First-principles data

Task: estimate the PBE0-D3(BJ)//ωB97X-D3(BJ) result for the product complex of the gas-phase protolysis Ir(MeCp)(chd) + HBr → Ir(chd)Br + MeCpH (singlet; MeCpH: 1-methylcyclopentadiene, chd: 1,3-cyclohexadiene) (remark: not checked against measurements).
Answer: enthalpy minus the summed enthalpies of the isolated reactants, all at 298 K -49.2 kJ mol⁻¹

Q: What does PBE0-D3(BJ)//ωB97X-D3(BJ) give for the reactant complex of the gas-phase protolysis Ta(N(CH3)2)5 + CH3CH(CH3)OH → Ta(CH3CH(CH3)O)(N(CH3)2)4 + HN(CH3)2 (spin singlet) (remark: not checked against measurements)?
A: The enthalpy minus the summed enthalpies of the isolated reactants, all at 298 K is -26.3 kJ mol⁻¹.

Q: What does PBE0-D3(BJ)//ωB97X-D3(BJ) give for the reactant complex of the gas-phase protolysis SnCl2 + (CH3)3CNH2 → Sn((CH3)3CNH)Cl + HCl (singlet) (remark: not checked against measurements)?
A: The enthalpy minus the summed enthalpies of the isolated reactants, all at 298 K is -110.7 kJ mol⁻¹.

Q: What does PW6B95-D3(BJ)//ωB97X-D3(BJ) give for the complex of In(SiCl<sub>3</sub>)F<sub>2</sub> with HF resulting from gas-phase silyl group transfer between InF<sub>3</sub> and SiHCl<sub>3</sub> (spin singlet) (remark: not checked against measurements)?
A: The enthalpy minus the summed enthalpies of the isolated reactants, all at 298 K is -63.8 kJ mol⁻¹.

Q: What does ωB97M-V//ωB97X-D3(BJ) give for the product complex of the gas-phase ligand exchange SiH(N(CH3)2)3 + Al(CH3)3 → SiH(CH3)(N(CH3)2)2 + Al(N(CH3)2)(CH3)2 (spin singlet) (remark: not checked against measurements)?
A: The enthalpy minus the summed enthalpies of the isolated reactants, all at 298 K is -116.9 kJ mol⁻¹.

Q: What does ωB97M-V//ωB97X-D3(BJ) give for the reactant complex of the gas-phase ligand exchange Ir(hfac)(CO)2 + AlCl3 → IrCl(CO)2 + Al(hfac)Cl2 (singlet; hfac: hexafluoroacetylacetonate) (remark: not checked against measurements)?
A: The enthalpy minus the summed enthalpies of the isolated reactants, all at 298 K is -65.7 kJ mol⁻¹.

Q: What does PBE0-D3(BJ)//ωB97X-D3(BJ) give for the product complex of the gas-phase ligand exchange SnCl2 + BBr3 → SnBrCl + BBr2Cl (singlet) (remark: not checked against measurements)?
A: The enthalpy minus the summed enthalpies of the isolated reactants, all at 298 K is -55.7 kJ mol⁻¹.

Q: What does PW6B95-D3(BJ)//ωB97X-D3(BJ) give for the post-reactive complex for WH<sub>3</sub>Cl<sub>2</sub> + SiH<sub>4</sub> → WH<sub>4</sub>Cl + SiH<sub>3</sub>Cl (ligand exchange, gas phase) (doublet state) (remark: not checked against measurements; strong spin-orbit coupling is left out)?
A: The enthalpy minus the summed enthalpies of the isolated reactants, all at 298 K is -24.9 kJ mol⁻¹.

Q: What does ωB97M-V//ωB97X-D3(BJ) give for the product complex of the gas-phase abstraction Ni(Me-amd)2 + OH → Ni(CH3NC(CH3)NCH2)(Me-amd) + H2O (doublet; Me-amd: N,N'-dimethylacetamidinate) (remark: not checked against measurements)?
A: The enthalpy minus the summed enthalpies of the isolated reactants, all at 298 K is -175.0 kJ mol⁻¹.

Task: estimate the r2SCAN-D4//ωB97X-D3(BJ) result for the reactant complex of the gas-phase ligand exchange TaH3Cp2 + Al(CH3)3 → TaH2(CH3)Cp2 + AlH(CH3)2 (spin singlet) (remark: not checked against measurements).
Answer: enthalpy minus the summed enthalpies of the isolated reactants, all at 298 K -69.8 kJ mol⁻¹

Q: What does PBE0-D3(BJ)//ωB97X-D3(BJ) give for the pre-reaction complex of the gas-phase silylation NiCl<sub>2</sub> + SiH<sub>2</sub>Cl<sub>2</sub> → Ni(SiHCl<sub>2</sub>)Cl + HCl (multiplicity = 3) (remark: not checked against measurements)?
A: The enthalpy minus the summed enthalpies of the isolated reactants, all at 298 K is -42.0 kJ mol⁻¹.

Q: What does ωB97M-V//ωB97X-D3(BJ) give for the entrance-channel complex of the gas-phase PtF<sub>6</sub> + CH<sub>3</sub>SH → Pt(CH<sub>3</sub>S)F<sub>5</sub> + HF protolysis (multiplicity = 3) (remark: not checked against measurements; strong spin-orbit coupling is left out)?
A: The enthalpy minus the summed enthalpies of the isolated reactants, all at 298 K is -217.0 kJ mol⁻¹.

Task: estimate the PBE0-D3(BJ)//ωB97X-D3(BJ) result for an intermediate of the gas-phase oxidative addition W(CO)5 + GeH4 → WH(GeH3)(CO)5 (singlet, with both the old and the new bonds) (remark: not checked against measurements).
Answer: enthalpy minus the summed enthalpies of the isolated reactants, all at 298 K -93.6 kJ mol⁻¹

Task: estimate the PBE0-D3(BJ)//ωB97X-D3(BJ) result for the reactant complex of the gas-phase abstraction Rh(Me-amd)(CO)2 + F → Rh(CH3NC(CH3)NCH2)(CO)2 + HF (doublet; Me-amd: N,N'-dimethylacetamidinate) (remark: not checked against measurements).
Answer: enthalpy minus the summed enthalpies of the isolated reactants, all at 298 K -227.1 kJ mol⁻¹

Q: What does ωB97M-V//ωB97X-D3(BJ) give for the reactant complex of the gas-phase abstraction Ru(MeCp)2 + NH2 → Ru(cyclo[C(CH2)CHCHCHCH])(MeCp) + NH3 (doublet state) (remark: not checked against measurements)?
A: The enthalpy minus the summed enthalpies of the isolated reactants, all at 298 K is -9.1 kJ mol⁻¹.

Task: estimate the ωB97M-V//ωB97X-D3(BJ) result for the product complex of the gas-phase abstraction Ru(C2H5)Cp(CO)2 + F → Ru(CH3CH)Cp(CO)2 + HF (doublet state) (remark: not checked against measurements).
Answer: enthalpy minus the summed enthalpies of the isolated reactants, all at 298 K -195.2 kJ mol⁻¹